r2SCAN+rVV10//rev-vdW-DF2 predicts that the reaction Ru(dmpd)* → Ru* + dmpd* on Ru(10-11) (dmpd: 2,4-dimethylpentadienyl) (remark: this method puts whole depositions too far uphill) has an energy change of the surface reaction, each species adsorbed on its own of -0.05 eV. ωB97M-V//r2SCAN+rVV10 gives the reaction O-H* + Hf(NMe2)4 → O-Hf(NMe2)3* + HNMe2 (Hf(NMe2)4 = tetrakis(dimethylamido)hafnium) at a full inhibitor layer of benzenethiol (bound by PhSH + OH* → C6H5S* + H2O; 4.2 per nm²) on amorphous HfO₂ with 6.7 OH/nm² (1.19 nm² cell) (remark: not checked against measurements; a surface atom is drawn up, over an unknown barrier; one patch of a glass that a learned potential made) a reaction energy to the adsorbed products, relative to the separated reactants of 0.97 eV. optB88-vdW//rev-vdW-DF2 gives the dissociation of adsorbed CH₃O into adsorbed CH₃ and O on the Al/Sc-terminated Al₃Sc(111) surface (remark: not checked against measurements) an energy change of the surface reaction, each species adsorbed on its own of -1.40 eV. optB88-vdW//rev-vdW-DF2 predicts that the reaction Rh(PF3)2* → Rh(PF3)* + PF3* on Al/Rh-terminated RhAl(110) (remark: this method puts whole depositions too far uphill) has an energy change of the surface reaction, each species adsorbed on its own of 0.08 eV. r2SCAN+rVV10 predicts that the reaction [C2H2O2]H* + RuO4 → [C2H2O2]ORuO2(OH)* at a full inhibitor layer of acetic acid (bound by AcOH → C2H3O2* + ½ H2; 6.7 per nm²) on clean Cu(111) (1.48 nm² cell) (remark: not checked against measurements) has a reaction energy to the adsorbed products, relative to the separated reactants of -1.05 eV. optB88-vdW//rev-vdW-DF2 gives Rh(211): Si₂* → 2 Si* (remark: not checked against measurements; an adsorbate's atoms are at most weakly bonded to each other) an energy change of the surface reaction, each species adsorbed on its own of -0.28 eV. rev-vdW-DF2 predicts that the surface reaction Ta(NH₃)Br₄* → TaBr₄* + NH₃* on the N termination of ε-phase TaN(101̄1) (remark: this method puts whole depositions too far uphill) has an energy change of the surface reaction, each species adsorbed on its own of -0.99 eV. HSE06-D3(BJ)//r2SCAN+rVV10 predicts that the reaction O-H* + Hf(OiPr)4 → O-Hf(OiPr)3* + iPrOH (Hf(OiPr)4 = tetraisopropoxohafnium) at a full inhibitor layer of bis(dimethylamino)dimethylsilane (bound by SiMe2(NMe2)2 + H* → SiC4H12N* + C2H7N; 2.1 per nm²), less one molecule per cell, on amorphous SiO2 with 4.1 OH per nm² (1.45 nm² cell) (remark: not checked against measurements; one patch of a glass that a learned potential made; the reference layer relaxed to a lower form; the slab has a lower form) has a reaction energy to the adsorbed products, relative to the separated reactants of -1.85 eV. HSE06-D3(BJ)//r2SCAN+rVV10 gives the etch step (*Si)2(*SiH)SiH + F2(g) → (*Si)2SiHF + *SiHF (F2 breaking the Si-Si dimer bond; doped with P; P in place of a subsurface Si, two bonds from the site) on Si(100) 2×1 with both atoms of every dimer bearing one H (1.18 nm² cell) (remark: not checked against measurements) an energy of the product relative to the separated reactants of -7.50 eV. r2SCAN+rVV10 predicts that the reaction SiMe3Cl → SiC3H9* + Cl* (SiMe3Cl = chlorotrimethylsilane) on clean (100) surface of TiN (1.16 nm² cell) (remark: not checked against measurements) has a ΔE_rxn (separated reactants → adsorbed products, surface annealed) of -1.43 eV. r2SCAN+rVV10 predicts that the reaction [C2H3O2]* + Ru(tmm)(CO)3 → [C2H3O2]Ru(tmm)(CO)2* + CO (Ru(tmm)(CO)3 = tricarbonyl(trimethylenemethane)ruthenium) at a full inhibitor layer of acetic acid (bound by AcOH → C2H3O2* + H*; 3.2 per nm²), less one molecule per cell, on bare C54-TiSi2(001) (1.57 nm² cell) (remark: not checked against measurements; the slab has a lower form) has a reaction energy to the adsorbed products, relative to the separated reactants of 0.41 eV and a reaction energy from the separated reactants to the separated products of 0.39 eV. rev-vdW-DF2 on r2SCAN+rVV10 geometries predicts that the reaction Si-CH3 + NH3 → Si-NH2 + CH4 of one molecule with one Si-CH3 bond in organosilicate glass (SiCOH) with one methyl group to each Si (modelled as Si22C22O33H66) (mean over 3 typical bonds) (remark: the same calculation in r2SCAN+rVV10 missed its lab check on reaction energies; the glass is a bond-switching model) has a reaction energy E_rxn (w.r.t. the isolated molecule and bare glass, by-product outgassed, negative if downhill) of -0.63 eV. optB88-vdW//r2SCAN+rVV10 gives the reaction O-H* + HfCp(NMe2)3 → O-Hf(NMe2)3* + CpH (HfCp(NMe2)3 = (cyclopentadienyl)tris(dimethylamido)hafnium) on hydroxylated monoclinic ZrO2(-111), with 4.5 bridging OH per nm² (1.33 nm² cell) (remark: not checked against measurements; other bonds change too) a reaction energy to the adsorbed products, relative to the separated reactants of -2.97 eV, a reaction energy from the separated reactants to the separated products of -2.30 eV and a by-product desorption energy of 0.67 eV. r2SCAN+rVV10//rev-vdW-DF2 predicts that the reaction NiCp(NO)* → Ni(Cp)* + NO* on Si-terminated NiSi2(111) (remark: this method puts whole depositions too far uphill; the surface itself rearranges) has an energy change of the surface reaction, each species adsorbed on its own of -0.25 eV. r2SCAN+rVV10//rev-vdW-DF2 gives the H-transfer step from adsorbed CH₃N(CH)CHCN(CH₂)CH₃ to the Co(0001) surface, CH₃N(CH)CHCN(CH₂)CH₃* → CH₃N(C)CHCN(CH₂)CH₃* + H* (remark: not checked against measurements; its magnetic state may differ from rev-vdW-DF2's) an energy change of the surface reaction, each species adsorbed on its own of -0.22 eV. rev-vdW-DF2 predicts that the splitting of Nb(CH₂)(CH₃)₂Cl₂* into Nb(CH₃)₂Cl₂* and CH₂* on the NbSi₂(101̄2) surface with silicon as the outermost layer (remark: this method puts whole depositions too far uphill; a bond is so stretched that an adsorbate may be little more than its pieces; the surface itself rearranges) has an energy change of the surface reaction, each species adsorbed on its own of -0.67 eV. rev-vdW-DF2 gives the H-transfer step from adsorbed CH₃CHOH to the Ir(111) surface, CH₃CHOH* → CH₂CHOH* + H* (remark: not checked against measurements) an energy change of the surface reaction, each species adsorbed on its own of -0.21 eV. r2SCAN+rVV10//rev-vdW-DF2 gives the dissociation of adsorbed Co(CH₂CHCH₂) into adsorbed Co(CH₂CHCH) and H on the Co/Si-terminated CoSi(100) surface (remark: this method puts whole depositions too far uphill; the slab's lower magnetic state isn't used) an energy change of the surface reaction, each species adsorbed on its own of 0.53 eV. r2SCAN+rVV10//rev-vdW-DF2 gives N₂* ⟶ 2 N* on TaSi₂(101̄2) with Si termination (remark: not checked against measurements; the surface itself rearranges) an energy change of the surface reaction, each species adsorbed on its own of -2.45 eV. optB88-vdW//rev-vdW-DF2 gives the reaction SiI3* → SiI2* + I* on Si-terminated ZrSi2(021) (axes c < a < b) (remark: not checked against measurements) an energy change of the surface reaction, each species adsorbed on its own of -0.85 eV. r2SCAN+rVV10//rev-vdW-DF2 gives the Cl-transfer step from adsorbed SiH₂Cl₂ to the W(110) surface, SiH₂Cl₂* → SiH₂Cl* + Cl* (remark: not checked against measurements) an energy change of the surface reaction, each species adsorbed on its own of -0.90 eV. r2SCAN+rVV10 predicts that the reaction Si-CH3 + HCl → Si-Cl + CH4 of one molecule with one Si-CH3 bond in amorphous Si₄₀C₄₄H₆₀ (SiC:H, [H] = 42 at.%) (at one 1.89 Å bond picked for a low product, with the attacked Si bonded to 4 C, and the leaving C to 3 H and 1 Si at angles of 104°, 109° and 122° to the bond) (remark: this method missed its lab check on reaction energies; the glass is a bond-switching model) has a reaction energy E_rxn (w.r.t. the isolated molecule and bare glass, by-product outgassed, negative if downhill) of -1.36 eV. rev-vdW-DF2 gives the dissociation of adsorbed CH₂CH into adsorbed C₂H₂ and H on the Al/Ni-terminated NiAl(110) surface (remark: not checked against measurements) an energy change of the surface reaction, each species adsorbed on its own of -0.33 eV. r2SCAN+rVV10//rev-vdW-DF2 gives the reaction CH3CH* → CH2CH* + H* on Si-terminated IrSi(011) (axes b < a < c) (remark: not checked against measurements) an energy change of the surface reaction, each species adsorbed on its own of -0.04 eV.